Calculated properties

- CoGaLu2O6 [P21/c, monoclinic]: r2SCAN+U theoretical density 9.25 g/cc, E_hull (compound itself excluded from the hull) 29 meV/atom